AlTi4N3 (No. 194), Mo at infinite dilution by DFT-r2SCAN (remark: it replaces Ti; with a chemical potential of -1.04 eV for the replaced atom) -> heat of solution from its element 0.85 eV
ZnS, Ga migration by the interstitial mechanism, zinc-blende, charge +3 by RPA+ on r2SCAN's orbitals (remark: this method missed its lab check) -> migration barrier (in all three dimensions) 2.17 eV
Ba2CaWO6 (No. 87), Va_Ba center by r2SCAN with HSE06 band edges (remark: further charges may be stable) -> emission width at 300 K (electron capture at charge -1) 0.71 eV
delafossite YCuO2 (No. 166), (01-15) surface, outermost layer a half layer of Cu, subsurface YO2, from the bulk band edges by DFT-r2SCAN -> ionization potential 4.48 eV
hexagonal La2O3 (P-3m1), Si on La's site next to a vacancy of La by DFT-HSE06 (remark: the host may rearrange around Si_La–v_La(+1); Si_La–v_La can rearrange into a lower defect; shallow levels aren't counted) -> highest stable charge 1 e
CaGa2O4 (No. 14), H_i center, defect formation energy minimized over growth conditions by r2SCAN with HSE06 band edges -> formation energy with Fermi level in mid gap 0.20 eV
ErZnTl (No. 194), (11-21) surface, outermost layer Er, subsurface ZnTl by DFT-r2SCAN -> work function 3.71 eV
YZnAl (No. 194), (10-10) surface, outermost layer ZnAl, subsurface 2 Y by DFT-r2SCAN -> outer atoms move out from slab middle (Zn) 0.02 Å, outer atoms move out from slab middle (Al) 0.07 Å
NiSe5 (Cmmm) by r2SCAN+rVV10 -> layer thickness between outermost nuclei 3.81 Å, layer spacing in the crystal 6.65 Å, shortest contact between layers 3.36 Å
Tm3B5O12 (No. 53), Va_O center, 4h position, fractional coordinates 0, 0.24, 0.93 by r2SCAN with HSE06 band edges (remark: further charges may be stable) -> unpaired electrons (charge +2) 0.00, unpaired electrons (charge 0) 0.00, unpaired electrons (charge -1) 1
Zn2Sn2Sb3P (C2), (001) surface, ending in half a plane of Sb over Zn, from the bulk band edges by DFT-HSE06 -> electron affinity 3.79 eV
beta-BaV2(P2O7)2, (010) surface, outermost layer a half layer of Ba, subsurface O, from the bulk band edges by DFT-HSE06 -> electron affinity 2.56 eV
TeSe5 (C2), interstitial H by r2SCAN+rVV10 with HSE06 band edges -> transition level above valence band (+1/-1) 0.70 eV, transition level below conduction band (+1/-1) 0.68 eV
Zr2Si0.5Rh0.5 (No. 140), randomly substituted solid solution by DFT-r2SCAN -> mixing energy 28.4 meV/atom, interaction parameter 0.341 eV per shared site, net spin moment 0.00 μB/atom, density 7.01 g/cm³, volume above Vegard's law -0.4 %
ordered Hg0.4Cd0.6Se0.2S0.8 (No. 119), Va_Se center, defect formation energy minimized over growth conditions by r2SCAN+rVV10 with HSE06 band edges (remark: further charges may be stable) -> formation energy with Fermi level in mid gap 0.73 eV
Pr4N2Te3 (No. 62), (011) surface, outermost layer Te, subsurface Pr by r2SCAN+rVV10 -> surface energy 0.91 J/m2
α-NbO2 (I41/a) by r2SCAN with HSE06 band edges -> p type limit above valence band 0.38 eV
BaCo2(AsO4)2 (No. 148), (0001) surface, outermost layer a half layer of Ba, subsurface O by r2SCAN+U -> moment within spheres of topmost atoms (Co) 2.60 μB
HfAs2O7 (No. 14), Cl_O center, 4e site at (0.4, 0.22, 0.91), most favorable growth conditions for the defect by r2SCAN with HSE06 band edges -> formation energy with Fermi level at valence band top (charge +1) -1.37 eV, formation energy with Fermi level at valence band top (charge 0) 2.43 eV, formation energy with Fermi level at valence band top (charge -1) 5.17 eV
YSc2In3Se6 (No. 12), Sn_In center, 2d site at (0, 0.5, 0.5) by r2SCAN+rVV10 with HSE06 band edges (remark: further charges may be stable) -> transition level above valence band (+1/-1) 0.22 eV, transition level below conduction band (+1/-1) 0.51 eV, transition level above valence band (-1/-3) 0.31 eV, transition level below conduction band (-1/-3) 0.42 eV
PtSnTe (No. 29), (010) surface, outermost layer Te, subsurface Pt by DFT-r2SCAN -> work function 5.00 eV
MgO, Pd hopping between interstitial positions, q = 0 by DFT-r2SCAN -> migration barrier (in all three dimensions) 0.38 eV
CdSnAsP (No. 24), H_i center by r2SCAN+rVV10 with HSE06 band edges -> transition level above valence band (+1/0) 0.74 eV, transition level below conduction band (+1/0) 0.01 eV
(IrxRh1−x)2P (x = 0.238) (No. 225), randomly substituted solid solution by DFT-r2SCAN -> formation energy -0.76 eV/atom
La5Ge2C2 (No. 55), (110) surface, outermost layer Ge, subsurface Ge and La and, on the other side, outermost layer La, subsurface La and C by DFT-r2SCAN -> mean surface energy 0.99 J/m², mean tensile surface stress averaged over directions 1.1 N/m
ordered MgSe0.5S0.5 (No. 166), Al_Mg center by r2SCAN with HSE06 band edges -> unpaired electrons (charge +1) 0.00, unpaired electrons (charge 0) 1, unpaired electrons (charge -1) 0.00
Mg2Rh3Sb2 (No. 160), (01-12) surface, outermost layer Mg, subsurface Mg and 2 Rh and, on the other side, outermost layer Rh, subsurface 2 Sb by DFT-r2SCAN -> mean surface energy 1.24 J/m², mean tensile surface stress averaged over directions 0.9 N/m
double perovskite Sr2InTaO6, Pr_Sr center, defect formation energy minimized over growth conditions by r2SCAN with HSE06 band edges -> formation energy with Fermi level at valence band top (charge +1) -3.44 eV, formation energy with Fermi level at valence band top (charge 0) 1.64 eV, formation energy with Fermi level at valence band top (charge -1) 7.03 eV
frohbergite (FeTe2), Br_Te center by r2SCAN with HSE06 band edges -> emission width at 300 K (electron capture at charge +1) 0.19 eV
HP2-SiS2, B_Si center, at (0.06, 0.14, 0.34) on a 4e lattice site by r2SCAN with HSE06 band edges (remark: further charges may be stable) -> transition level above valence band (0/-1) 1.16 eV, transition level below conduction band (0/-1) 2.70 eV
L10 MnIr (No. 123), Sb at infinite dilution by DFT-r2SCAN (remark: it replaces Ir) -> heat of solution at saturation 0.45 eV, change of volume 9.0 Å³ per solute atom
BaUO4 (No. 57), (010) surface, outermost layer a half layer of O, subsurface Ba, from the bulk band edges by DFT-r2SCAN -> ionization potential 4.99 eV